DFT results

- Ca5MgS6 [C2/m], In substituting for Ca (site 1 of 3), 20% In: DFT-LDA (remark: doubtful) net spin moment of the cell 0.000 μB, largest spin moment on one atom 0.000 μB
- In5Ga3Se4S4 [P3m1], neutral Ga vacancy (site 2 of 3), 48-atom cell: HSEsol net spin moment of the cell 1 μB, largest spin moment on one atom 0.107 μB